Calculated properties

Calculations on one impact of a neutral 4 eV Xe atom on bare Pt(111) slab (target at 0 K, bombarded at 45° to the normal, line of incidence 0.70 and 1.57 Å from two Pt atoms in the top surface plane, depth zero at the highest host atom, negative on the vacuum side) with r2SCAN molecular dynamics (remark: one trajectory, not a mean) yield a lattice kinetic energy of the slab at time 167.1 fs of 0.53 eV, a lattice kinetic energy of the slab at time 179.1 fs of 0.76 eV, a lattice kinetic energy of the slab at time 215.1 fs of 0.62 eV, a lattice kinetic energy of the slab at time 251.1 fs of 0.49 eV, a lattice kinetic energy of the slab at time 323.1 fs of 0.67 eV and a lattice kinetic energy of the slab at time 359.1 fs of 0.91 eV.
With r2SCAN molecular dynamics, we obtain for one impact of a neutral 15 eV Ar atom on Si(100)-(2×1), with one F on each dimer atom (incident along the normal, aimed at a point 0.1 Å from the highest Si atom, on a line that passes 0.59 Å from F 1.5 Å above the top and 0.10 Å from Si at the top, slab at 0 K, depths below the host's highest atom, negative above it) (remark: one trajectory, not a mean) a lattice kinetic energy of the slab at time 1.3 fs of 0.00 eV, a lattice kinetic energy of the slab at time 8.9 fs of 0.00 eV, a lattice kinetic energy of the slab at time 16.7 fs of 0.09 eV, a lattice kinetic energy of the slab at time 23.7 fs of 2.00 eV, a lattice kinetic energy of the slab at time 25.8 fs of 3.49 eV and a lattice kinetic energy of the slab at time 40.1 fs of 9.66 eV.